Calculated properties

r2SCAN+rVV10 on rescaled PBEsol geometries run on RuAl (ruthenium aluminide) in Pm-3m, cubic, F adatom on the (110) surface, (5 4 -1) vicinal without reconstruction, 10.9 Å wide terraces separated by steps running along [1-11], F–F spacing 10.3 Å parallel to the steps (remark: this method missed its lab check; run without spin, though a magnetic state may lie lower) finished: step-edge binding energy Eb (most favourable terrace site to most favourable step site, positive for attraction to the step) = 0.75 eV, step energy change Δβ per unit length (F moved from terrace to step) = -72 meV/Å, base-10 logarithm of the occupation of the most favourable step site relative to the most favourable terrace site (dilute Boltzmann approximation, 25 °C) = 12.6, base-10 logarithm of the occupation of the most favourable step site relative to the most favourable terrace site (dilute Boltzmann approximation, 200 °C) = 7.9, base-10 logarithm of the occupation of the most favourable step site relative to the most favourable terrace site (dilute Boltzmann approximation, 400 °C) = 5.6
HSE06 hybrid DFT run on beta-gallium oxide in C2/m, monoclinic, In_Ga-Ca_Ga pair, charge +1, spin 1, on the Ga site with 6 O at a mean 2.00 Å and the Ga site with 6 O at a mean 2.00 Å, about C1 symmetry, nucleus: Ga with 4 O at 1.80 to 1.91 Å, 1.91 Å from the atom with the most spin (remark: the isotropic part lacks core polarization) finished: smallest-magnitude principal value of the ⁶⁹Ga hyperfine tensor = -35.9 MHz, middle principal value of A(⁶⁹Ga) by magnitude = -38.0 MHz, principal value of A(⁶⁹Ga) with the greatest magnitude = -39.4 MHz
r2SCAN on HSE06 geometries run on beta-silicon nitride, Sc_Si, charge 0, spin 1/2, about Cs symmetry, nucleus: Sc with 4 N at 1.97 to 2.06 Å, part of the defect, 2.06 Å from the atom with the most spin (remark: not checked against measurements) finished: ⁴⁵Sc quadrupolar coupling constant CQ = 16.2 MHz
DD-r2SCAN run on α-quartz SiO2 in P3221, vacancy of Si next to interstitial H, net spin 1 μB at charge 0 and 0 μB at charge -1, in a metastable form at charge -1 (remark: such values missed their lab check) finished: ΔE_rel at q = 0, initial geometry q = -1 = 2.34 eV, ΔE_rel at q = -1, initial geometry q = 0 = 2.35 eV
DFT (PBEsol) run on Si(100)-(2×1), with one NH2 and one H on each dimer, and every NH2 on the same side of the row, band of the antisymmetric N-H stretch of NH2 bonded to Hf and Si (one mode per cell) at the reacting site after the step N-H* + Hf(NEtMe)4 → N-Hf(NEtMe)3* + HNEtMe, 1.2 nm² cell (remark: the product may have lower forms) finished: harmonic vibrational wavenumber ν̃ = 3379 cm-1
harmonic transition-state theory on r2SCAN+rVV10//rev-vdW-DF2 run on decomposition of adsorbed SiH2I to adsorbed SiH2 and adsorbed I on silicon-terminated HfSi(210) (indexed with b < c < a) (remark: the same calculation in rev-vdW-DF2 missed its lab check on barriers) finished: 200 °C forward rate constant, log10(k/s⁻¹) = 12.4, 300 °C forward rate constant, log10(k/s⁻¹) = 12.4, 400 °C forward rate constant, log10(k/s⁻¹) = 12.4, log₁₀(k_−1/s⁻¹), reverse step, per site with θ = 1 for each reacting adsorbate, T = 300 °C = 10.3
RPBE//rev-vdW-DF2 run on elementary step cyclo[CH(SiI3)CHCHCHCH]* → C5H5* + SiI3* on C49-TiSi2(021) (Si termination, cell axes a < c < b) (remark: not checked against measurements; the surface itself rearranges; an adsorbate has partly split) finished: surface reaction energy ΔE, each adsorbate in its own cell = -0.14 eV
HSE06 ΔSCF on r2SCAN geometries run on gallium zinc oxide (amorphous, 1 Ga per 5 Zn), O atom (of a hydroxyl; neighbours Zn at 1.97 Å (which has 4 O), Zn at 2.04 Å (4 O), Zn at 2.12 Å (5 O); H at 0.987 Å; 0.99 Å from the defect) at interstitial H (charge +1; as a hydroxyl; nearest metals Zn at 2.4 Å, Zn at 2.4 Å, Zn at 2.5 Å, Zn at 2.5 Å and Zn at 2.7 Å) (remark: a learned potential made the glass; without the cell's charged background, about 0.2 eV higher per unit of positive charge) finished: O 1s core-level binding energy shift relative to the O average in the defect-free film = 1.30 eV